Computed values

Compound & Space group & Case & Method & Remark & Result \\
\hline
W$_5$Si$_3$ & I4/mcm & W$_{\mathrm{Si}}$, site symmetry 422, multiplicity 4 & DFT-r2SCAN & - & defect relaxation volume (128-site supercell) 8.6 Å3; Bader net charge of the tungsten atom in the antisite defect -0.13 e \\
product complex of the gas-phase reaction HF + Si(OH)3(Si(OH)3) → SiH(OH)3 + SiF(OH)3 & - & singlet; second reactant: a molecular model of an oxygen vacancy, which is an Si-Si bond; surface modeled: silica & ωB97X-D3(BJ) & - & entropy difference ΔS vs. free reactants (298 K, 1 bar) -135.6 J/(mol K); sum of Hirshfeld charges on the atoms of the first reactant -0.28 e \\
amorphous InGaZnO4 of low density (5.24 g/cm³) & - & O atom (bonded to 1 In, 2 Ga and 1 Zn; 3.91 Å from the defect) at an O vacancy (charge 0; the missing O was bonded to 2 In and 2 Zn; nearest metals In at 2.1 Å, In at 2.1 Å, Zn at 2.5 Å, Zn at 2.6 Å and Ga at 3.7 Å) & HSE06 on r2SCAN geometries & such values missed their lab check; a learned potential made the glass; includes a lasting rearrangement of the glass & oxygen-17 quadrupolar coupling C_Q -2.95 MHz \\
GeCl$_4$ on amorphous HfO$_2$ with 6.7 OH/nm² & - & coverage 0.84 per nm², reacted: split into GeCl3 (on O) and Cl (on Hf), 1 Ge-Cl bond opened & ωB97M-V//r2SCAN+rVV10 & not checked against measurements; one small patch, and a learned potential made the glass; other products may be lower & reactive adsorption energy from the gas (negative if exothermic) -1.55 eV \\
CH$_2$OH(ads) → HCHO(ads) + H(ads) on Si-terminated IrSi(011) (axes b < a < c) & - & - & harmonic transition-state theory on rev-vdW-DF2 & this method missed its lab check on barriers & log10(k$_1$/s⁻¹), forward step, T = 200 °C 9.4; log10(k$_1$/s⁻¹), forward step, T = 300 °C 10.0; log10(k$_1$/s⁻¹), forward step, T = 400 °C 10.4; log₁₀(k_−1/s⁻¹), reverse step, per site with θ = 1 for each reacting adsorbate, T = 300 °C 3.2 \\
interstitial hydrogen in amorphous indium gallium zinc oxide (In:Ga:Zn = 1:1:2) & - & - & HISS & a learned potential made the glass; not checked against measurements & s.d. across samples of the charge transition level (CTL) for +1/-1 (each charge at its own lowest-energy site, hydride-only data for charge -1) 0.13 eV \\
Rh$_2$Si & Pnma & jump of one host Si atom into a neighboring Si vacancy, hop length 3.5 Å, hop vector (0.45, -0.5, 0.21) in units of the lattice vectors a, b, c & DFT-r2SCAN & not checked against measurements & activation barrier for the jump 3.13 eV \\
Al-doped rutile TiO$_2$ with 1 Al replacing Ti and 1 interstitial H per 8 formula units & - & lowest-energy config. found, (101) film strained to match RuO$_2$, s.g. P1, ideal rutile axes, monodomain, 0 K, const. strain & r2SCAN+rVV10 with PBEsol's Born charges and ε∞ & this method missed its lab check; for one orientation of the dopants; r2SCAN+rVV10 missed a lab check of how strain shifts anatase's soft mode; undoped rutile TiO2 comes out much too soft & field-induced polarization perpendicular to the film at 1 MV/cm, for the softer field polarity 11.36 μC/cm2; capacitive energy density at 1 MV/cm (E ⊥ film plane, softer bias direction) 5.75 J/cm³ \\
amorphous In-Ga-O with In:Ga = 1:1 & - & 11 O atoms (those within 4 Å of the defect) at an O vacancy (charge +2; the missing O was bonded to 3 In and 1 Ga; nearest metals Ga at 2.0 Å, In at 2.3 Å, In at 2.5 Å, In at 2.7 Å and In at 3.3 Å) & DFT-r2SCAN & not checked against measurements; a learned potential made the glass; without the cell's charged background, about 0.2 eV higher per unit of positive charge & mean O 1s ΔBE (initial state, same atoms, defective minus defect-free) 0.21 eV \\
oxygen-vacancy–hydrogen complex near the interface of an amorphous Al$_2$O$_3$ film on amorphous In$_3$GaZn$_2$O$_8$ & - & 0.4 angstroms inside the In$_3$GaZn$_2$O$_8$ (amorphous) from interface 1 & HISS & one site in one model; a lower structure may be missing; the passivant doesn't stay bonded at the defect; its depth differs with its charge; not checked against measurements & E$_{bind}$ of H (isolated-atom reference, positive = stable against loss of the atom), E$_F$ at the amorphous In$_3$GaZn$_2$O$_8$ VBM 5.59 eV; binding energy with respect to atomic H (positive = exothermic binding) at E$_F$ = E$_V$ + E$_g$/2 of amorphous In$_3$GaZn$_2$O$_8$ 4.00 eV; E$_b$(H) at E$_F$ = E$_C$ of a-In$_3$GaZn$_2$O$_8$ (vs. free H atom, E$_b$ > 0 means bound) 2.40 eV \\
rock-salt TiC & - & - & DFT-r2SCAN & not checked against measurements & Drude plasma frequency squared, (ħω_p,D)² 14.6 eV² \\
TiN & Fm$\bar{3}$m & I trapped at a vacancy of Ti, I with 6 N and 4 Ti neighbors, incl. vacancy formation, μ_I from HI with H$_2$ released, μ_Ti from pure Ti & RPBE on rescaled r2SCAN geometries & not checked against measurements & solution energy without ZPE correction 12.63 eV; solution energy with zero-point vibrational energy (ZPVE) evaluated at the r2SCAN level 12.66 eV \\
OH-terminated amorphous SiO$_2$ (4.1 OH nm⁻²) & - & MoO2Cl2 adsorbed on a full inhibitor layer of trimethoxy(phenyl)silane (bound by SiPh(OMe)3 + H* → SiC8H11O2* + CH4O; 2.1 per nm²), A = 1.45 nm², P = 10 Pa & transition-state theory on r2SCAN+rVV10 & not checked against measurements; one patch of a glass that a learned potential made; the slab has a lower form; with estimated vibrations & log10 of the equilibrium site occupancy (fraction of sites) by the intact molecule at 400 °C, neglecting reactions -8.4 \\
aqueous cleavage of the Si-C bond of Si(OH)3-C2H5 (a cluster model of a low-k film, as made or after a plasma) by F⁻ & - & associative pathway, 3 additional explicit waters, etchant concentration 1 mol/L & DLPNO-CCSD(T)/CBS//B3LYP-D4 plus ωB97M-V/SMD solvation & this method missed its lab check & Gibbs free energy of activation ΔG‡ at 25 °C for the greatest climb from the reactants or any previously reached minimum 172.4 kJ mol⁻¹; log10 of the Eyring rate constant per bond (s⁻¹) at 25 °C and 1 M etchant -17.4 \\
AlN & P6$_3$mc & wurtzite, (10$\bar{1}$0)[$\bar{1}$2$\bar{1}$0] shear, all other stress components relaxed & DFT-r2SCAN & - & relative change in shear-plane spacing at 1.4% shear strain 0.0 %; relative change in shear-plane spacing at 3.5% shear strain 0.1 %; relative change in shear-plane spacing at 7% shear strain 0.5 %; relative change in shear-plane spacing at 10.5% shear strain 1.0 %; relative change in shear-plane spacing at 14% shear strain 1.6 %; relative change in shear-plane spacing at 17.5% shear strain 2.2 % \\
gas-phase ion-pair formation e⁻ + Rh(hfac)(CO) → Rh(hfac)⁻ + CO⁺ + e⁻ & - & hfac: hexafluoroacetylacetonato & PBE0-D3(BJ)//ωB97X-D3(BJ) & not checked against measurements & 0 K thermochemical limit for the reaction 14.48 eV \\
P substituting for Si at the coincidence interface of C54 TiSi2(001) with Si-terminated 3C-SiC(111) & - & one solute per 0.59 nm² of interface, 3:7 surface-cell match, rotation angle 10.7°, SiC under 1.6% and 1% in-plane strain, a shortest, c longest & DFT-r2SCAN & this method missed its lab check; an idealized interface, with no sites tried inside the SiC & change in ideal work of separation per segregant atom, Rice-Wang thermodynamic model, segregant on the TiSi$_2$ fracture surface (negative if embrittling) -0.49 eV; solute-induced change in the work of separation per unit area, with the solute left on the TiSi$_2$ fracture surface -0.13 J m-2 \\
bare molybdenum(110) & - & reaction [C2H5O]* + Ru(tmm)(CO)3 → [C2H5O]Ru(tmm)(CO)2* + CO (Ru(tmm)(CO)3 = tricarbonyl(trimethylenemethane)ruthenium) at a full inhibitor layer of ethanol (bound by EtOH → C2H5O* + ½ H2; 5.9 per nm²), A = 1.54 nm², P = 10 Pa & transition-state theory on optB88-vdW//r2SCAN+rVV10 & not checked against measurements; from a constrained structure, not a true saddle; the final products' energy is unknown; with estimated vibrations & log10(r$_{net}$ / s⁻¹) per site at 150 °C, competing reactions neglected -35.5; log10(r$_{net}$ / s⁻¹) per site at 250 °C, competing reactions neglected -29.3; log10(r$_{net}$ / s⁻¹) per site at 350 °C, competing reactions neglected -25.1 \\
amorphous In-Ga-Zn oxide (In:Ga:Zn = 1:2:1) & - & O atom (bonded to 3 Ga and 1 Zn; to 2 Ga and 1 Zn without the defect; 2.66 Å from the defect) at interstitial H (charge -1; as a hydroxyl; nearest metals Ga at 2.5 Å, Ga at 2.6 Å, Ga at 2.6 Å, Ga at 2.6 Å and In at 2.6 Å) & DFT-r2SCAN & such values missed their lab check; a learned potential made the glass; metals trap two of the electrons, and in HSE06 such forms are almost never as stable as charge +1 & oxygen-17 quadrupolar coupling C_Q 4.04 MHz; η$_Q$ 0.04 \\
β-Si$_3$N$_4$ & - & Va$_{\mathrm{Si}}$–C$_{\mathrm{Si}}$ pair, charge 0, spin 1, about C1 symmetry, nucleus: N with 2 Si at 1.63 to 1.64 Å, 2.97 Å from the atom with the most spin & DFT-HSE06 & the ground state is unsure & ¹⁴N HFC principal value A$_{ii}$ (lowest in magnitude) 5.08 MHz; ¹⁴N A-tensor eigenvalue of intermediate magnitude 5.48 MHz; A(¹⁴N) principal value (largest in magnitude) 11.5 MHz; core-polarization contribution to the ¹⁴N isotropic hyperfine coupling constant -2.03 MHz \\
clean Si(001)-(2×1) surface with Ge as the topmost atomic layer & - & reaction SiH3CH3(g) → SiH2CH3* + H* (dissociative adsorption) at the two atoms of one dimer (bare Ge and bare Ge), lateral cell area of 2.36 nm² & transition-state theory on r2SCAN+rVV10 & this method missed its lab check on barriers & log₁₀ of the first-order rate constant for reaction from the adsorbed state, in s⁻¹, at 800 °C 9.6; log₁₀ of the first-order rate constant for reaction from the adsorbed state, in s⁻¹, at 1000 °C 10.0 \\
gas-phase dissociation Hdmpd → (CH3)2CCHC(CH2)2 + H & - & parent molecule: 2,4-dimethyl-1,3-pentadiene & r2SCAN-D4//ωB97X-D3(BJ) & not checked against measurements & bond strength (BDE, 0 K) 3.51 eV \\
clean (0001) surface of ruthenium & - & C atom (bonded to 2 C and S, and to Ru of the surface) of intact adsorbed PhSH, θ = 0.99 nm⁻² & RPBE ΔSCF on r2SCAN+rVV10 geometries & not checked against measurements; at best metastable, as a reacted form is lower & core-level C 1s binding-energy shift (relative to C bonded to 2 C and S in gaseous PhSH, after adding the adsorbate-free surface's work function) -1.16 eV \\
Ti$_2$N & P4$_2$/mnm & C$_{\mathrm{i}}$, most stable site, C taken from diamond & PBEsol on rescaled r2SCAN geometries & not checked against measurements; the lowest interstitial has a host atom off its site, which may take a high barrier to reach; in the undisturbed crystal it would dissolve less, bind to vacancies much more strongly and perhaps move faster & solution energy without ZPE correction -0.42 eV \\